GeMg4O8Si (F-43m) / PBEsol / average high-frequency dielectric constant: 3.211 / mean phonon thermal conductivity κ_ph at a temperature of 300 K: 22.95 W/(m·K) / Tr(κ_L)/3 at 300 K with zero isotopic mass variance: 23.67 W/(m·K) / polarization-averaged long-wavelength refractive index: 1.792 / Δn (n_e − n_o): 0.000
Ba2Br3ClH2 (Pm) / PBEsol / average high-frequency dielectric constant: 3.426 / polarization-averaged long-wavelength refractive index: 1.851
PbS2Se2Sn2Zn (Cm) / HLE16 / average high-frequency dielectric constant: 7.575 / polarization-averaged long-wavelength refractive index: 2.752
ordered Ba0.75Sr0.25C2 (C2) / r2SCAN+D3(BJ)-ATM / average high-frequency dielectric constant: 3.385 / polarization-averaged long-wavelength refractive index: 1.840
BaCa2O8Ta2 (R3m) / r2SCAN / average high-frequency dielectric constant: 3.436 / polarization-averaged long-wavelength refractive index: 1.854 / Δn (n_e − n_o): 0.056
Cs2H2S (C2/c) / r2SCAN+D3(BJ) / average high-frequency dielectric constant: 3.430 / polarization-averaged long-wavelength refractive index: 1.852
Ga3Ge3S2Sb3Se (P31m) / r2SCAN+D3(BJ)-ATM (remark: doubtful) / average high-frequency dielectric constant: 9.914 / polarization-averaged long-wavelength refractive index: 3.149
Al2As7B3Ga2 (I-4m2) / PBEsol (remark: doubtful) / average high-frequency dielectric constant: 12.09 / mean phonon thermal conductivity κ_ph at a temperature of 300 K: 33.50 W/(m·K) / κ_L perpendicular to c at 300 K: 40.99 W/(m·K) / Tr(κ_L)/3 at 300 K with zero isotopic mass variance: 34.66 W/(m·K) / polarization-averaged long-wavelength refractive index: 3.478